Relaxed structures from a DFT study of TiCl4 adsorbed on Al-terminated γ-TiAl(110) precovered with 8.8 Cl per nm²

They can include metastable forms and reference structures, such as a clean host or a free molecule. Learned potentials proposed many of the starting structures, and made any amorphous part.

A slab (Al48Cl16Ti37), relaxed in rev-vdW-DF2 with the first 48 atoms held:
101
Lattice="12.1905 0 0 -4.0635 11.2331 0 0 0 27.5" pbc="T T F"
Al 0 1.404 6
Al 4.064 1.404 6
Al 8.127 1.404 6
Al 0 4.212 6
Al 4.064 4.212 6
Al 8.127 4.212 6
Al 0 7.021 6
Al 4.064 7.021 6
Al 8.127 7.021 6
Al 0 9.829 6
Al 4.064 9.829 6
Al 8.127 9.829 6
Ti 2.032 0 7.404
Ti 6.095 0 7.404
Ti 10.159 0 7.404
Ti 2.032 2.808 7.404
Ti 6.095 2.808 7.404
Ti 10.159 2.808 7.404
Ti -2.032 5.617 7.404
Ti 2.032 5.617 7.404
Ti 6.095 5.617 7.404
Ti -2.032 8.425 7.404
Ti 2.032 8.425 7.404
Ti 6.095 8.425 7.404
Al 0 1.404 8.808
Al 4.064 1.404 8.808
Al 8.127 1.404 8.808
Al 0 4.212 8.808
Al 4.064 4.212 8.808
Al 8.127 4.212 8.808
Al 0 7.021 8.808
Al 4.064 7.021 8.808
Al 8.127 7.021 8.808
Al 0 9.829 8.808
Al 4.064 9.829 8.808
Al 8.127 9.829 8.808
Ti 2.032 0 10.212
Ti 6.095 0 10.212
Ti 10.159 0 10.212
Ti 2.032 2.808 10.212
Ti 6.095 2.808 10.212
Ti 10.159 2.808 10.212
Ti -2.032 5.617 10.212
Ti 2.032 5.617 10.212
Ti 6.095 5.617 10.212
Ti -2.032 8.425 10.212
Ti 2.032 8.425 10.212
Ti 6.095 8.425 10.212
Al -0.015 1.361 11.627
Al 8.112 1.361 11.595
Al -0.025 4.149 11.625
Al 8.132 4.21 11.614
Al 0.009 7.014 11.597
Al 4.06 7.01 11.58
Al 8.13 7.061 11.63
Al 4.054 9.803 11.594
Al 8.155 9.814 11.642
Al 0.016 9.858 11.593
Al 4.051 1.449 11.652
Al 4.056 4.235 11.718
Ti -2 5.606 12.886
Ti 2.049 0.011 13.005
Ti 10.123 2.673 12.964
Ti 1.957 8.408 12.977
Ti -1.911 8.501 13.022
Ti 6.114 11.133 12.969
Ti 6.064 0.031 13.122
Ti 6.259 2.845 13.08
Ti 6.144 8.402 13.123
Ti 1.811 2.766 13.22
Ti 1.719 5.509 13.222
Ti 6.302 5.6 13.201
Al 3.947 6.801 14.095
Al 3.966 9.84 14.277
Al 8.234 1.325 14.384
Al 4.178 1.477 14.362
Al 3.951 4.155 14.404
Al 8.575 6.977 14.415
Al -0.018 9.825 14.435
Al 8.711 4.178 14.592
Al -0.882 4.222 14.783
Al -0.794 6.996 14.854
Cl 1.319 1.096 15.046
Cl 6.976 10.03 15.037
Al 11.075 1.516 15.119
Cl 1.955 7.191 15.149
Cl 6.588 4.089 15.257
Cl 5.743 7.15 15.324
Cl 1.246 4.117 15.394
Al -2.797 9.376 15.443
Ti 6.143 0.009 15.899
Cl 3.942 4.799 16.546
Cl 3.827 9.577 16.532
Cl 8.428 7.392 16.617
Cl 7.773 1.502 16.714
Cl 4.446 1.56 16.654
Cl 9.675 4.23 16.656
Cl 0.601 9.654 16.72
Cl -0.47 6.68 16.979
Cl 11.113 1.3 17.244
Cl -2.511 10.239 17.378

A slab (Al48Cl16Ti37, net moment 0.5 μB), relaxed in rev-vdW-DF2 with the first 48 atoms held:
101
Lattice="12.1905 0 0 -4.0635 11.2331 0 0 0 27.5" pbc="T T F"
Al 0 1.404 6
Al 4.064 1.404 6
Al 8.127 1.404 6
Al 0 4.212 6
Al 4.064 4.212 6
Al 8.127 4.212 6
Al 0 7.021 6
Al 4.064 7.021 6
Al 8.127 7.021 6
Al 0 9.829 6
Al 4.064 9.829 6
Al 8.127 9.829 6
Ti 2.032 0 7.404
Ti 6.095 0 7.404
Ti 10.159 0 7.404
Ti 2.032 2.808 7.404
Ti 6.095 2.808 7.404
Ti 10.159 2.808 7.404
Ti -2.032 5.617 7.404
Ti 2.032 5.617 7.404
Ti 6.095 5.617 7.404
Ti -2.032 8.425 7.404
Ti 2.032 8.425 7.404
Ti 6.095 8.425 7.404
Al 0 1.404 8.808
Al 4.064 1.404 8.808
Al 8.127 1.404 8.808
Al 0 4.212 8.808
Al 4.064 4.212 8.808
Al 8.127 4.212 8.808
Al 0 7.021 8.808
Al 4.064 7.021 8.808
Al 8.127 7.021 8.808
Al 0 9.829 8.808
Al 4.064 9.829 8.808
Al 8.127 9.829 8.808
Ti 2.032 0 10.212
Ti 6.095 0 10.212
Ti 10.159 0 10.212
Ti 2.032 2.808 10.212
Ti 6.095 2.808 10.212
Ti 10.159 2.808 10.212
Ti -2.032 5.617 10.212
Ti 2.032 5.617 10.212
Ti 6.095 5.617 10.212
Ti -2.032 8.425 10.212
Ti 2.032 8.425 10.212
Ti 6.095 8.425 10.212
Al 8.123 1.402 11.583
Al 4.08 4.194 11.598
Al 8.107 4.212 11.567
Al 4.074 7.009 11.583
Al 8.135 7.08 11.623
Al 4.077 9.818 11.568
Al -0.02 1.43 11.703
Al 4.051 1.376 11.658
Al -0.031 4.228 11.728
Al 0.018 6.994 11.718
Al -0.014 9.813 11.685
Al 8.126 9.859 11.692
Ti 6.123 5.646 12.92
Ti 2.131 11.162 12.943
Ti 10.065 0.006 13.038
Ti 2.022 0.064 13.036
Ti 6.122 2.773 12.96
Ti 2.07 2.872 13
Ti 9.989 5.598 12.972
Ti -2.004 8.425 13.013
Ti 2.13 8.403 13.047
Ti 6.01 8.436 12.963
Ti 10.034 2.845 13.093
Ti 2.188 5.594 13.058
Al 7.95 1.401 14.43
Al 4.389 4.206 14.387
Al 7.956 4.194 14.404
Al 4.098 6.995 14.411
Al 4.184 9.827 14.431
Al 4.582 1.402 14.582
Al 0.718 7.199 14.833
Al 7.41 10.055 14.919
Cl 2.145 1.604 15.037
Cl -1.665 6.859 15.022
Cl -2.365 9.825 15.019
Al -1.255 4.029 15.223
Al 6.872 6.636 15.18
Al 10.521 1.382 15.327
Cl 1.126 4.827 15.272
Al 1.643 9.723 15.445
Cl 4.614 0.173 16.601
Cl 7.377 8.362 16.59
Cl 8.593 1.687 16.695
Cl 7.556 5.052 16.675
Cl 3.55 9.879 16.738
Cl 4.114 3.58 16.848
Cl 11.752 0.378 16.922
Cl 0.729 8.012 16.959
Cl 4.294 6.86 17.066
Cl -1.314 4.36 17.352
Ti 3.967 5.135 18.521
Cl 1.934 5.184 19.329
Cl 5.611 4.95 19.959

A slab (Al48Cl16Ti37), relaxed in rev-vdW-DF2 with the first 48 atoms held:
101
Lattice="12.1905 0 0 -4.0635 11.2331 0 0 0 27.5" pbc="T T F"
Al 0 1.404 6
Al 4.064 1.404 6
Al 8.127 1.404 6
Al 0 4.212 6
Al 4.064 4.212 6
Al 8.127 4.212 6
Al 0 7.021 6
Al 4.064 7.021 6
Al 8.127 7.021 6
Al 0 9.829 6
Al 4.064 9.829 6
Al 8.127 9.829 6
Ti 2.032 0 7.404
Ti 6.095 0 7.404
Ti 10.159 0 7.404
Ti 2.032 2.808 7.404
Ti 6.095 2.808 7.404
Ti 10.159 2.808 7.404
Ti -2.032 5.617 7.404
Ti 2.032 5.617 7.404
Ti 6.095 5.617 7.404
Ti -2.032 8.425 7.404
Ti 2.032 8.425 7.404
Ti 6.095 8.425 7.404
Al 0 1.404 8.808
Al 4.064 1.404 8.808
Al 8.127 1.404 8.808
Al 0 4.212 8.808
Al 4.064 4.212 8.808
Al 8.127 4.212 8.808
Al 0 7.021 8.808
Al 4.064 7.021 8.808
Al 8.127 7.021 8.808
Al 0 9.829 8.808
Al 4.064 9.829 8.808
Al 8.127 9.829 8.808
Ti 2.032 0 10.212
Ti 6.095 0 10.212
Ti 10.159 0 10.212
Ti 2.032 2.808 10.212
Ti 6.095 2.808 10.212
Ti 10.159 2.808 10.212
Ti -2.032 5.617 10.212
Ti 2.032 5.617 10.212
Ti 6.095 5.617 10.212
Ti -2.032 8.425 10.212
Ti 2.032 8.425 10.212
Ti 6.095 8.425 10.212
Al -0.025 1.416 11.628
Al 4.071 1.412 11.624
Al 8.121 1.366 11.622
Al 8.134 4.214 11.581
Al -0.008 6.964 11.623
Al 4.055 7.03 11.569
Al 8.152 7.067 11.648
Al 0.001 9.851 11.582
Al 8.15 9.863 11.627
Al 0.003 4.18 11.681
Al 4.061 4.224 11.658
Al 4.076 9.808 11.65
Ti 2.039 0.013 12.988
Ti 2.013 2.756 13.02
Ti 6.139 2.836 12.994
Ti 10.118 5.536 12.984
Ti 6.166 5.664 13.009
Ti 1.861 8.402 13.004
Ti -1.966 8.521 12.988
Ti 10.193 0.042 13.078
Ti 10.038 2.747 13.06
Ti 2.043 5.615 13.081
Ti 2.003 11.172 13.132
Ti 6.295 8.532 13.196
Al 4.187 7.123 14.096
Al 4.024 9.832 14.345
Al 8.025 1.395 14.44
Al 4.256 1.465 14.364
Al 8.101 4.186 14.419
Al -0.042 9.813 14.415
Al -0.391 6.99 14.452
Al 8.793 7.007 14.657
Cl 1.195 1.256 14.846
Al 4.693 4.225 14.82
Cl 2.199 4.132 15.013
Cl 7.027 10.04 15.079
Cl 6.513 6.961 15.184
Cl 2.245 7.162 15.222
Al -1.59 4.686 15.451
Al -2.731 9.63 15.519
Al 10.752 1.433 15.601
Ti 1.978 11.124 15.943
Cl 4.22 1.415 16.634
Cl 3.775 9.633 16.638
Cl 7.409 1.612 16.73
Cl -0.433 3.222 16.701
Cl 8.651 4.518 16.738
Cl -0.37 6.333 16.67
Cl 0.477 9.496 16.746
Cl 8.948 7.773 16.829
Cl 4.797 4.787 16.91
Cl -2.561 10.768 17.349
Cl 10.37 0.555 17.527

A slab (Al48Cl16Ti37, net moment 0.5 μB), relaxed in rev-vdW-DF2 with the first 48 atoms held:
101
Lattice="12.1905 0 0 -4.0635 11.2331 0 0 0 27.5" pbc="T T F"
Al 0 1.404 6
Al 4.064 1.404 6
Al 8.127 1.404 6
Al 0 4.212 6
Al 4.064 4.212 6
Al 8.127 4.212 6
Al 0 7.021 6
Al 4.064 7.021 6
Al 8.127 7.021 6
Al 0 9.829 6
Al 4.064 9.829 6
Al 8.127 9.829 6
Ti 2.032 0 7.404
Ti 6.095 0 7.404
Ti 10.159 0 7.404
Ti 2.032 2.808 7.404
Ti 6.095 2.808 7.404
Ti 10.159 2.808 7.404
Ti -2.032 5.617 7.404
Ti 2.032 5.617 7.404
Ti 6.095 5.617 7.404
Ti -2.032 8.425 7.404
Ti 2.032 8.425 7.404
Ti 6.095 8.425 7.404
Al 0 1.404 8.808
Al 4.064 1.404 8.808
Al 8.127 1.404 8.808
Al 0 4.212 8.808
Al 4.064 4.212 8.808
Al 8.127 4.212 8.808
Al 0 7.021 8.808
Al 4.064 7.021 8.808
Al 8.127 7.021 8.808
Al 0 9.829 8.808
Al 4.064 9.829 8.808
Al 8.127 9.829 8.808
Ti 2.032 0 10.212
Ti 6.095 0 10.212
Ti 10.159 0 10.212
Ti 2.032 2.808 10.212
Ti 6.095 2.808 10.212
Ti 10.159 2.808 10.212
Ti -2.032 5.617 10.212
Ti 2.032 5.617 10.212
Ti 6.095 5.617 10.212
Ti -2.032 8.425 10.212
Ti 2.032 8.425 10.212
Ti 6.095 8.425 10.212
Al 8.13 1.406 11.574
Al 4.064 4.183 11.624
Al 8.111 4.22 11.562
Al 4.075 7.009 11.588
Al 8.135 7.077 11.626
Al 4.084 9.809 11.569
Al -0.009 1.421 11.707
Al 4.048 1.389 11.675
Al -0.04 4.231 11.708
Al 0.025 6.997 11.704
Al -0.008 9.81 11.685
Al 8.132 9.85 11.694
Ti 6.121 5.649 12.931
Ti 2.135 11.185 12.92
Ti 2.041 0.022 13.04
Ti 6.141 2.791 12.954
Ti 2.175 5.613 13.05
Ti 10.006 5.601 12.965
Ti -1.986 8.394 13.014
Ti 6.016 8.434 12.971
Ti 6.002 11.23 13.034
Ti 10.032 2.836 13.076
Ti 1.996 2.889 13.053
Ti 2.115 8.399 13.07
Al 7.942 1.391 14.421
Al 4.45 4.192 14.426
Al 7.985 4.192 14.398
Al 4.107 6.985 14.405
Al 4.176 9.817 14.433
Al 4.656 1.34 14.607
Al 7.41 10.061 14.938
Cl 2.264 1.499 15.021
Cl -1.574 6.816 14.997
Cl -2.377 9.77 15.014
Al -1.165 4.032 15.148
Cl 1.24 4.457 15.069
Al 1.001 7.285 15.098
Al 6.865 6.626 15.206
Al 10.501 1.402 15.322
Al 1.599 9.948 15.256
Cl 7.684 5.051 16.65
Cl 7.387 8.365 16.596
Cl 4.569 0.086 16.709
Cl 8.579 1.629 16.69
Cl 3.454 9.789 16.688
Cl 11.774 0.382 16.881
Cl 4.163 3.558 16.859
Cl 4.466 6.822 17.185
Cl 0.865 7.233 17.237
Cl -1.181 4.2 17.291
Ti 4.232 5.053 18.596
Cl 2.337 5.013 19.675
Cl 6.003 4.773 19.852

A slab (Al48Cl16Ti37), relaxed in rev-vdW-DF2 with the first 48 atoms held:
101
Lattice="12.1905 0 0 -4.0635 11.2331 0 0 0 27.5" pbc="T T F"
Al 0 1.404 6
Al 4.064 1.404 6
Al 8.127 1.404 6
Al 0 4.212 6
Al 4.064 4.212 6
Al 8.127 4.212 6
Al 0 7.021 6
Al 4.064 7.021 6
Al 8.127 7.021 6
Al 0 9.829 6
Al 4.064 9.829 6
Al 8.127 9.829 6
Ti 2.032 0 7.404
Ti 6.095 0 7.404
Ti 10.159 0 7.404
Ti 2.032 2.808 7.404
Ti 6.095 2.808 7.404
Ti 10.159 2.808 7.404
Ti -2.032 5.617 7.404
Ti 2.032 5.617 7.404
Ti 6.095 5.617 7.404
Ti -2.032 8.425 7.404
Ti 2.032 8.425 7.404
Ti 6.095 8.425 7.404
Al 0 1.404 8.808
Al 4.064 1.404 8.808
Al 8.127 1.404 8.808
Al 0 4.212 8.808
Al 4.064 4.212 8.808
Al 8.127 4.212 8.808
Al 0 7.021 8.808
Al 4.064 7.021 8.808
Al 8.127 7.021 8.808
Al 0 9.829 8.808
Al 4.064 9.829 8.808
Al 8.127 9.829 8.808
Ti 2.032 0 10.212
Ti 6.095 0 10.212
Ti 10.159 0 10.212
Ti 2.032 2.808 10.212
Ti 6.095 2.808 10.212
Ti 10.159 2.808 10.212
Ti -2.032 5.617 10.212
Ti 2.032 5.617 10.212
Ti 6.095 5.617 10.212
Ti -2.032 8.425 10.212
Ti 2.032 8.425 10.212
Ti 6.095 8.425 10.212
Al 8.145 1.425 11.535
Al 4.058 4.167 11.616
Al 8.123 4.267 11.559
Al 4.059 7.005 11.582
Al 4.076 9.786 11.552
Al -0.022 1.435 11.704
Al 4.016 1.369 11.691
Al -0.014 4.22 11.713
Al 0.039 7.005 11.708
Al 8.133 7.054 11.66
Al -0.023 9.828 11.731
Al 8.126 9.814 11.688
Ti 6.217 2.825 12.904
Ti 6.054 5.622 12.909
Ti 2.187 11.226 12.855
Ti 5.992 11.204 12.903
Ti 10.024 2.878 13.029
Ti 10.087 5.612 12.955
Ti -1.979 8.376 13.043
Ti 6.017 8.381 13.029
Ti 2.2 5.607 13.063
Ti 2.125 8.416 13.08
Ti 1.907 0.016 13.151
Ti 2.039 2.835 13.174
Al 4.333 4.149 14.342
Al 4.488 1.394 14.383
Al 8.116 1.362 14.39
Al 4.17 9.845 14.403
Al 4.056 6.986 14.484
Al 8.001 4.145 14.566
Al 11.305 1.318 14.783
Al 7.298 9.806 14.83
Cl -1.42 6.798 15.004
Cl 1.181 4.569 15.109
Al 1.067 7.285 15.144
Cl -2.47 9.664 15.096
Cl 1.487 1.494 15.183
Al -1.188 3.966 15.177
Al 1.57 9.999 15.197
Al 6.66 7.14 15.256
Cl 4.275 0.183 16.415
Cl 7.801 2.383 16.422
Cl 7.986 5.735 16.413
Cl 3.365 10.072 16.674
Cl 7.118 11.152 16.742
Cl 4.895 7.06 16.753
Cl 3.886 3.694 17.194
Cl -1.272 4.067 17.314
Cl 1.082 7.198 17.289
Ti 4.738 3.52 19.248
Cl 5.554 1.518 19.523
Cl 6.307 4.999 19.547
Cl 3.12 3.861 20.663

A slab (Al48Cl16Ti37), relaxed in rev-vdW-DF2 with the first 48 atoms held:
101
Lattice="12.1905 0 0 -4.0635 11.2331 0 0 0 27.5" pbc="T T F"
Al 0 1.404 6
Al 4.064 1.404 6
Al 8.127 1.404 6
Al 0 4.212 6
Al 4.064 4.212 6
Al 8.127 4.212 6
Al 0 7.021 6
Al 4.064 7.021 6
Al 8.127 7.021 6
Al 0 9.829 6
Al 4.064 9.829 6
Al 8.127 9.829 6
Ti 2.032 0 7.404
Ti 6.095 0 7.404
Ti 10.159 0 7.404
Ti 2.032 2.808 7.404
Ti 6.095 2.808 7.404
Ti 10.159 2.808 7.404
Ti -2.032 5.617 7.404
Ti 2.032 5.617 7.404
Ti 6.095 5.617 7.404
Ti -2.032 8.425 7.404
Ti 2.032 8.425 7.404
Ti 6.095 8.425 7.404
Al 0 1.404 8.808
Al 4.064 1.404 8.808
Al 8.127 1.404 8.808
Al 0 4.212 8.808
Al 4.064 4.212 8.808
Al 8.127 4.212 8.808
Al 0 7.021 8.808
Al 4.064 7.021 8.808
Al 8.127 7.021 8.808
Al 0 9.829 8.808
Al 4.064 9.829 8.808
Al 8.127 9.829 8.808
Ti 2.032 0 10.212
Ti 6.095 0 10.212
Ti 10.159 0 10.212
Ti 2.032 2.808 10.212
Ti 6.095 2.808 10.212
Ti 10.159 2.808 10.212
Ti -2.032 5.617 10.212
Ti 2.032 5.617 10.212
Ti 6.095 5.617 10.212
Ti -2.032 8.425 10.212
Ti 2.032 8.425 10.212
Ti 6.095 8.425 10.212
Al 8.126 1.432 11.553
Al 4.061 4.177 11.642
Al 8.101 4.235 11.578
Al 4.09 6.998 11.578
Al 8.13 7.056 11.641
Al 4.064 9.801 11.553
Al 0 1.427 11.712
Al 4.041 1.391 11.692
Al -0.025 4.24 11.71
Al 0.025 6.993 11.711
Al 0.001 9.806 11.713
Al 8.15 9.841 11.691
Ti 6.218 0.005 12.899
Ti 6.089 8.421 12.949
Ti 5.974 11.227 12.897
Ti 6.102 2.811 12.95
Ti 10.06 2.878 13.018
Ti 2.2 5.625 13.026
Ti 6.095 5.616 13.019
Ti 9.991 5.608 13.027
Ti 2.131 8.357 13.02
Ti 2.031 0 13.11
Ti 2.001 2.848 13.059
Ti -2.001 8.384 13.059
Al 8.079 1.391 14.399
Al 4.116 9.841 14.399
Al 7.989 4.205 14.462
Al 4.202 7.028 14.462
Al 4.772 1.39 14.704
Al 7.423 9.841 14.698
Al 11.056 1.311 14.875
Al 4.933 4.22 14.925
Al 7.257 7.012 14.925
Al 1.149 9.923 14.887
Cl 1.417 4.425 15.016
Cl -1.416 6.806 15.019
Cl 2.386 1.49 15.097
Cl -2.383 9.742 15.095
Al -1.162 3.991 15.158
Al 1.165 7.241 15.16
Cl 7.879 2.631 16.393
Cl 4.317 8.604 16.394
Cl 11.397 0.025 16.722
Cl 0.797 11.208 16.73
Cl 4.374 4.207 16.995
Cl 7.81 7.024 16.996
Cl -1.138 4.168 17.276
Cl 1.149 7.051 17.276
Cl -1.86 9.368 18.617
Cl 2.011 1.703 18.674
Ti -2.355 11.111 19.836
Cl 7.753 10.982 20.464
Cl -1.059 11.151 21.585

A slab (Al48Cl16Ti37), relaxed in rev-vdW-DF2 with the first 48 atoms held:
101
Lattice="12.1905 0 0 -4.0635 11.2331 0 0 0 27.5" pbc="T T F"
Al 0 1.404 6
Al 4.064 1.404 6
Al 8.127 1.404 6
Al 0 4.212 6
Al 4.064 4.212 6
Al 8.127 4.212 6
Al 0 7.021 6
Al 4.064 7.021 6
Al 8.127 7.021 6
Al 0 9.829 6
Al 4.064 9.829 6
Al 8.127 9.829 6
Ti 2.032 0 7.404
Ti 6.095 0 7.404
Ti 10.159 0 7.404
Ti 2.032 2.808 7.404
Ti 6.095 2.808 7.404
Ti 10.159 2.808 7.404
Ti -2.032 5.617 7.404
Ti 2.032 5.617 7.404
Ti 6.095 5.617 7.404
Ti -2.032 8.425 7.404
Ti 2.032 8.425 7.404
Ti 6.095 8.425 7.404
Al 0 1.404 8.808
Al 4.064 1.404 8.808
Al 8.127 1.404 8.808
Al 0 4.212 8.808
Al 4.064 4.212 8.808
Al 8.127 4.212 8.808
Al 0 7.021 8.808
Al 4.064 7.021 8.808
Al 8.127 7.021 8.808
Al 0 9.829 8.808
Al 4.064 9.829 8.808
Al 8.127 9.829 8.808
Ti 2.032 0 10.212
Ti 6.095 0 10.212
Ti 10.159 0 10.212
Ti 2.032 2.808 10.212
Ti 6.095 2.808 10.212
Ti 10.159 2.808 10.212
Ti -2.032 5.617 10.212
Ti 2.032 5.617 10.212
Ti 6.095 5.617 10.212
Ti -2.032 8.425 10.212
Ti 2.032 8.425 10.212
Ti 6.095 8.425 10.212
Al 8.126 1.432 11.553
Al 4.061 4.177 11.642
Al 8.101 4.235 11.578
Al 4.089 6.998 11.578
Al 8.13 7.056 11.641
Al 4.064 9.802 11.553
Al 0 1.427 11.712
Al 4.041 1.391 11.692
Al -0.025 4.241 11.71
Al 0.025 6.994 11.71
Al 0 9.806 11.713
Al 8.15 9.842 11.691
Ti 6.217 0.006 12.9
Ti 6.089 8.421 12.948
Ti 5.974 11.228 12.897
Ti 6.102 2.811 12.95
Ti 10.06 2.878 13.017
Ti 2.2 5.626 13.026
Ti 6.096 5.617 13.018
Ti 9.99 5.609 13.026
Ti 2.131 8.357 13.02
Ti 2.031 0 13.11
Ti 2 2.849 13.059
Ti -2.001 8.385 13.059
Al 8.078 1.392 14.399
Al 4.116 9.842 14.399
Al 7.989 4.205 14.462
Al 4.202 7.029 14.462
Al 4.771 1.391 14.704
Al 7.424 9.842 14.697
Al 11.054 1.312 14.876
Al 4.935 4.221 14.925
Al 7.258 7.013 14.924
Al 1.148 9.924 14.887
Cl 1.418 4.427 15.018
Cl -1.416 6.807 15.017
Cl 2.384 1.491 15.095
Cl -2.384 9.742 15.097
Al -1.163 3.992 15.158
Al 1.164 7.242 15.16
Cl 7.878 2.63 16.393
Cl 4.316 8.603 16.394
Cl 11.393 0.028 16.723
Cl 0.789 11.206 16.73
Cl 4.384 4.228 16.996
Cl 7.816 7.033 16.994
Cl -1.143 4.172 17.276
Cl 1.141 7.059 17.277
Cl 1.965 1.86 18.624
Cl -1.957 9.521 18.666
Ti 1.646 0.073 19.839
Cl 11.758 -0.001 20.49
Cl 2.958 0.149 21.574

A slab (Al48Cl12Ti36), relaxed in rev-vdW-DF2 with the first 48 atoms held:
96
Lattice="12.1905 0 0 -4.0635 11.2331 0 0 0 27.5" pbc="T T F"
Al 0 1.404 6
Al 4.064 1.404 6
Al 8.127 1.404 6
Al 0 4.212 6
Al 4.064 4.212 6
Al 8.127 4.212 6
Al 0 7.021 6
Al 4.064 7.021 6
Al 8.127 7.021 6
Al 0 9.829 6
Al 4.064 9.829 6
Al 8.127 9.829 6
Ti 2.032 0 7.404
Ti 6.095 0 7.404
Ti 10.159 0 7.404
Ti 2.032 2.808 7.404
Ti 6.095 2.808 7.404
Ti 10.159 2.808 7.404
Ti -2.032 5.617 7.404
Ti 2.032 5.617 7.404
Ti 6.095 5.617 7.404
Ti -2.032 8.425 7.404
Ti 2.032 8.425 7.404
Ti 6.095 8.425 7.404
Al 0 1.404 8.808
Al 4.064 1.404 8.808
Al 8.127 1.404 8.808
Al 0 4.212 8.808
Al 4.064 4.212 8.808
Al 8.127 4.212 8.808
Al 0 7.021 8.808
Al 4.064 7.021 8.808
Al 8.127 7.021 8.808
Al 0 9.829 8.808
Al 4.064 9.829 8.808
Al 8.127 9.829 8.808
Ti 2.032 0 10.212
Ti 6.095 0 10.212
Ti 10.159 0 10.212
Ti 2.032 2.808 10.212
Ti 6.095 2.808 10.212
Ti 10.159 2.808 10.212
Ti -2.032 5.617 10.212
Ti 2.032 5.617 10.212
Ti 6.095 5.617 10.212
Ti -2.032 8.425 10.212
Ti 2.032 8.425 10.212
Ti 6.095 8.425 10.212
Al 8.126 1.401 11.578
Al 4.064 4.183 11.623
Al 8.122 4.215 11.559
Al 4.069 7.004 11.585
Al 8.149 7.084 11.612
Al 4.075 9.81 11.571
Al -0.007 1.417 11.713
Al 4.052 1.393 11.69
Al -0.044 4.226 11.71
Al 0.017 6.997 11.702
Al -0.009 9.813 11.691
Al 8.138 9.855 11.694
Ti 6.166 5.655 12.895
Ti 2.129 11.191 12.944
Ti 6.16 2.797 12.957
Ti 10.006 5.607 12.978
Ti -1.988 8.399 13.026
Ti 6.029 8.442 12.953
Ti 6.002 11.232 13.035
Ti 2.047 0.01 13.063
Ti 10.023 2.833 13.086
Ti 1.992 2.874 13.069
Ti 2.136 5.597 13.05
Ti 2.092 8.402 13.07
Al 4.393 4.22 14.311
Al 4.12 6.977 14.305
Al 7.939 1.38 14.434
Al 7.987 4.192 14.404
Al 4.181 9.804 14.424
Al 4.708 1.414 14.692
Cl -1.535 6.817 15.016
Cl -2.43 9.746 15.046
Al 7.368 10.046 14.956
Cl 2.316 1.474 15.061
Cl 1.207 4.398 15.071
Al -1.191 4.042 15.16
Al 6.911 6.632 15.158
Al 1.104 7.268 15.174
Al 10.493 1.399 15.332
Al 1.635 9.958 15.282
Cl 7.226 8.343 16.634
Cl 8.547 1.542 16.7
Cl 7.544 5.038 16.672
Cl 3.536 9.556 16.687
Cl 4.745 0.185 16.782
Cl 11.762 0.373 16.891
Cl -1.27 4.181 17.3
Cl 1.057 7.002 17.294
